Calculated properties

Calculations on the (10-10) surface of Ti2Al (space group P-62m) (8.7 Å film) with LDA yield a DOS within ~0.2 eV of E_F of 0.968 states/eV per atom. With HSE06, we obtain for the (11-20) surface plane of rhombohedral Au4In2Sb (space group R-3m) (d_slab = 9.0 Å) a DOS within ~0.2 eV of E_F of 0.261 states/eV per atom.